ZrSi<sub>3</sub>Ge<sub>4</sub> [Pmm2, no. 25] | PET-OMAD-S (machine-learned potential) | ΔE<sub>f</sub> 0.19 eV atom⁻¹
MoNb<sub>2</sub>N<sub>3</sub> [P-3m1, no. 164] | DFT (PBE) | density 8.507 g/cm3 | average nearest-neighbor distance ⟨d<sub>NN</sub>⟩ 2.182 Å | lattice parameter along the a axis 3.108 Å | lattice constant c 7.554 Å | mean Mo-site bond distance (CN = 6) 2.194 Å
InGaBAs3 [P3m1] | WC | density of states within about 0.2 eV of the Fermi energy 0.055 states/eV per atom
ordered TaW<sub>0.5</sub>Mo<sub>0.5</sub>S<sub>4</sub> [Pmm2, no. 25], (010) biaxial strain, ε = -2% | r2SCAN+D3(BJ) | lattice parameter along the a axis 3.188 Å | lattice parameter b 12.28 Å | lattice constant c 5.533 Å | density 6.888 g/cm3 | average nearest-neighbor distance ⟨d<sub>NN</sub>⟩ 2.409 Å | minimum first-shell distance around S 2.404 Å
CrNbS<sub>2</sub>Se<sub>2</sub> [P3m1, no. 156] | rev-vdW-DF2 | ΔE<sub>f</sub> -0.80 eV atom⁻¹
Mn<sub>2</sub>ZnO<sub>3</sub> [Immm, no. 71] | PBE+U | ΔE<sub>f</sub> -1.86 eV atom⁻¹
LiBaB<sub>3</sub>S<sub>6</sub> [Cc, no. 9], (001) biaxial strain, ε = +3% | DFT (PBE) (remark: doubtful) | CBM effective mass 1.68 m₀
trigonal CaSnMoO6 [P312] | r2SCAN meta-GGA (remark: doubtful) | hole effective mass (harmonic mean over directions) 4.040 m₀
wurtzite boron monophosphide [P6<sub>3</sub>mc, no. 186] | GW (G0W0@PBE) | calculated electronic band gap 1.65 eV [expt.: BP (F-43m): band gap = 2.0 eV (298 K)]
GaScO<sub>3</sub> [Cm, no. 8] | RPBE | calculated electronic band gap 3.12 eV
NbWS<sub>4</sub> [P-6m2, no. 187] | GFN1-xTB (tight binding) | lowest zone-center optical phonon frequency (negative if imaginary) 14.79 cm^-1
Ga2AlSbAs2 [P3m1] | vdW-DF-C09 | ΔE<sub>f</sub> -0.23 eV atom⁻¹
zirconium disulphide, nanosheet, lattice fixed to that of PtS<sub>2</sub> | DFT (PBE) | average nearest-neighbor distance ⟨d<sub>NN</sub>⟩ 2.549 Å | z<sub>max</sub> − z<sub>min</sub> of the atomic positions 2.993 Å | mean Zr-site bond distance (CN = 6) 2.549 Å
Cd2SeTe [R3m], +2% biaxial strain in the (0001) plane, other dimensions held | revPBE+D3(BJ) | calculated minimum direct energy gap 0.317 eV
NbMoN<sub>2</sub> [P-3m1, no. 164] | DFT (PBE) | lattice parameter along the a axis 2.896 Å | lattice constant c 5.767 Å | density 8.599 g/cm3 | average nearest-neighbor distance ⟨d<sub>NN</sub>⟩ 2.199 Å | minimum first-shell distance around Mo 2.190 Å | first-shell Mo bond distance (max.) 2.190 Å
zinc-blende indium monophosphide, uniaxially strained by -1.5% along [110] | DFT-LDA | lowest zone-center optical phonon frequency (negative if imaginary) 305.1 cm^-1
zirconium orthogermanate [I-4m2, no. 119] | DFT-LDA (remark: doubtful) | hole effective mass (harmonic mean over directions) 5.243 m₀
ScCo<sub>4</sub>Si [P-6m2, no. 187], lattice fixed to that of YCo<sub>4</sub>Si | DFT (PBE) | magnetic moment 0.72 Bohr magnetons per atom
Ni<sub>5</sub>Si<sub>3</sub> [Cmmm, no. 65] | MACE-MPA-0 (machine-learned potential) (remark: without LO-TO splitting) | maximum zone-center phonon frequency (no LO-TO splitting) 420 cm^-1
ordered CoGe<sub>0.4</sub>Si<sub>0.6</sub> [P4/mmm, no. 123], (001) biaxial strain, ε = +2.25% | SevenNet-0 (machine-learned potential) | volume 11.7 Å³/atom
elemental sulfur [P3<sub>2</sub>21, no. 154] | DFT (PBEsol) (remark: doubtful) | lattice parameter along the a axis 4.405 Å
ZrHf3O8 [Immm] | r2SCAN meta-GGA | ΔE<sub>f</sub> -3.85 eV atom⁻¹
ZrTi<sub>2</sub>Cd<sub>2</sub>Sn<sub>2</sub> [Fmmm, no. 69] | DFT (PBE) | density of states within about 0.2 eV of the Fermi energy 0.801 states/eV per atom
CaMg2PBi [P3m1] | LAK | volume 26.1 Å³/atom